First-principles data

## Sc2InN3 (space group P-3m1)
DFT (LDA) results
remark: doubtful: it includes the strain energy of another functional's geometry
ΔE relative to the C2/m ordered structure (50% unlike pairs): -11.31 meV per atom

## In5Al3N8 (space group P1)
PET-OMat-S (machine-learned potential) results
ΔE relative to the C2/m ordered structure (50% unlike pairs): -309.7 meV per atom

## monoclinic Ta2Nb4C3 (space group Cm, #8)
TPSS results
remark: doubtful: it includes the strain energy of another functional's geometry
ΔE relative to the C2/m ordered structure (50% unlike pairs): -0.723 meV per atom